At the HISS level, tetragonal NbRuZr in I4mm shows a θ_D^el of 447.5 K. According to GGA-PBEsol, CsKAgSb in Ama2 has a θ_D^el of 119.9 K. According to GGA-PBEsol, orthorhombic Al3Co2Ta in Cmmm has a θ_D^el of 401.9 K. According to GGA-PBEsol, Ga5AlSb4As2 in P3m1 has a θ_D^el of 261.5 K. At the GGA-PBEsol level, Rb2BaThS4 in P2/m shows a θ_D^el of 223.3 K. At the GAM level, CsVF3 in Pm-3m shows a θ_D^el of 347.1 K. According to PET-MAD-S 1.6+D3(BJ) (machine-learned potential), monoclinic B4N3P in Cm has a θ_D^el of 1485 K. At the GGA-PBEsol level, hexagonal AsIn3P2 in P6_3mc shows a θ_D^el of 270.9 K. According to GGA-PBEsol, tetragonal AlGa2InP4 in I-4 has a θ_D^el of 402.8 K. According to MACE-MPA-0 (machine-learned potential), Pd2Si in R-3m has a θ_D^el of 319.5 K. When Pd2Si (P-62m) is measured, the Debye temperature is 337 K (calorimetric, low-temperature specific heat). According to r²SCAN, TaMo3 in P4/mmm has a θ_D^el of 402.5 K. According to PET-OMat-S (machine-learned potential), orthorhombic Al2CoNi2Rh3 in Fmmm has a θ_D^el of 407.3 K. According to GGA-PBEsol, tetragonal AsBiMg2Rb2 in P4mm has a θ_D^el of 190.2 K. According to GGA-PBEsol, tetragonal Ag2MgS4Sn in P-42m has a θ_D^el of 223.5 K. At the GGA-PBEsol level, LiCdPSe4 in I-4 shows a θ_D^el of 155.4 K. At the GGA-PBEsol level, tetragonal Cu2IrNi in P4mm shows a θ_D^el of 380.1 K. According to PET-OMat-S (machine-learned potential), monoclinic Li2S4ScY in P2/m has a θ_D^el of 396.4 K. According to PET-MAD-S 1.6 (machine-learned potential), orthorhombic AuCsTe2Zn in Cmme has a θ_D^el of 113.8 K. At the PET-OMat-S (machine-learned potential) level, monoclinic Hf2O6W in C2 shows a θ_D^el of 204.8 K. At the PBEsol+SOC level, K2H2Te in C2/c shows a θ_D^el of 156.7 K. According to GGA-PBEsol, monoclinic GeLi2O3 in Cc has a θ_D^el of 497.9 K. According to GGA-PBEsol, rhombohedral BeMg3Se2Te2 in R3m has a θ_D^el of 236.9 K. According to GGA-PBEsol, orthorhombic Nb3Pt2Ta3 in Pmm2 has a θ_D^el of 331.7 K. According to MACE-MPA-0 (machine-learned potential), hexagonal GeTaV in P-62m has a θ_D^el of 388.3 K. According to GGA-PBEsol, trigonal Au3RbTe2 in P-3m1 has a θ_D^el of 93.96 K. According to r²SCAN, monoclinic Se2Zr in P2_1/m has a θ_D^el of 270.5 K. At the r²SCAN level, MnCr2Se4 in P-1 (remark: doubtful) shows a θ_D^el of 309.8 K. At the PET-OMat-S (machine-learned potential) level, monoclinic Au2CdGeS3Te in Cm shows a θ_D^el of 132.9 K. At the HSE level, tetragonal InMo3 in P4/mmm shows a θ_D^el of 387.9 K. According to GGA-PBEsol, MgAl2TiO6 in R3 has a θ_D^el of 827.4 K. According to PET-MAD-S 1.6 (machine-learned potential), KZn2AlS4 in I-42m has a θ_D^el of 266.6 K. According to HSE, Rb2SO2F4 in I4/mmm has a θ_D^el of 205.2 K.